Calculated properties

One Cl2 molecule in organosilica glass (SiCOH) with Si:CH3 = 3:2 (model composition Si27C18O45H54) (transition state at a single cell's bottleneck: centre to nearest atom of the empty glass 1.74 Å, shortest guest–glass separation Cl···H 2.47 Å) was studied in r2SCAN+rVV10 (remark: the glass is a bond-switching model; for the intact gas, which may also react with the glass; what the saddle joins is unconfirmed; a lower path may be missing; the top is approximate, as no saddle converged), where its total Bader charge of the molecule equals -0.01 e, its bond length r of the molecule equals 1.973 Å, its max. glass-atom displacement equals 1.97 Å and its host strain energy equals 0.56 eV.
Within r2SCAN+rVV10, one NO molecule in hydrogenated amorphous silicon carbonitride (SiCN:H) with 39% H (modelled as Si36N22C28H54) (at one cell's lowest site, centred 2.31 Å from the nearest atom of the undisturbed glass, closest contact N to H 2.27 Å, at rest) (remark: the glass is a bond-switching model; the search can miss sites where the gas takes an electron or reacts) is found to have a total Bader charge of the molecule of -0.07 e, a spin moment on the molecule normalized to the free-molecule value of 0.97, a bond length r of the molecule of 1.171 Å, a max. glass-atom displacement of 0.13 Å and a host strain energy of 0.02 eV.
One NH3 molecule in densified form of amorphous SiO2 (transition-state structure in the ring of 8 Si and 8 O forming one cell's limiting constriction, whose centre lies 1.9 Å from the nearest atom of the undistorted network, shortest contact 1.99 Å from guest H to host O) was studied in r2SCAN+rVV10 (remark: the glass is a bond-switching model), where its total Bader charge of the molecule equals 0.03 e, its max. bond length (molecule) equals 1.022 Å, its max. glass-atom displacement equals 0.70 Å and its host strain energy equals 1.01 eV.